compound; system; theory; remark; result
thermal ALD of Ir on Ir(111) from Ir(Me-amd)(CO)2, then O2, then H2; doses: 10 Pa for 2 s then 100 Pa for 10 s then 100 Pa for 10 s, with 5 s purges, Me-amd: N,N'-dimethylacetamidinate; a mean-field microkinetic model on optB88-vdW//rev-vdW-DF2 (worse than guessing on published processes); "this model missed its lab check; the model has no sink for the precursor's carbon, so any that stays limits growth; unlimited, CVD-like growth from an endless supply of gas, with solid C favoured; the outcome rests on a by-product's vapour pressure, which is very unsure"; net per-cycle Ir growth at 400 °C 400 atoms/nm²
thermal ALD of IrSi on Si-terminated IrSi(011) (axes b < a < c) from Ir(CH2CHCH2)3, then Si3H8; doses: 10 Pa for 2 s then 100 Pa for 10 s, with 5 s purges; a mean-field microkinetic model on RPBE//rev-vdW-DF2 (worse than guessing on published processes); "this model missed its lab check; growth from the precursor alone may be false; the model has no sink for the precursor's carbon, so any that stays limits growth; no growth of IrSi; that may be false, as this functional puts deposition too far uphill; not yet steady"; "net per-cycle Ir growth at 300 °C 0.00 atoms/nm²; net per-cycle Si growth at 300 °C 0.00 atoms/nm²"